r²SCAN with HSE06 band edges predicts that Hf2Si on Si(110), with segregated P (remark: this method failed its lab check) has a Schottky barrier height for electrons of 0.34 eV and a Schottky barrier height for holes of 0.77 eV.
r²SCAN with HSE06 band edges gives Be on InGaP2(110) (remark: this method failed a lab check: a barrier's change between two contacts on one III–V crystal; this method failed a lab check: a barrier's change between two nitrides or other such compounds on Si or Ge) a Schottky barrier height for electrons of 0.60 eV and a Schottky barrier height for holes of 1.13 eV.
r²SCAN+rVV10 with HSE06 band edges predicts that a WC-type MoP(10-11) contact on c-BN(110) (remark: this method failed a lab check: a barrier's change between two metals on one substrate) has a Schottky barrier height for electrons of 3.31 eV and a Schottky barrier height for holes of 2.48 eV.
r²SCAN with HSE06 band edges gives Si(110) contacted by Ru2Si, with interfacial Sn (remark: this method failed its lab check) a Schottky barrier height for electrons of 0.61 eV and a Schottky barrier height for holes of 0.51 eV.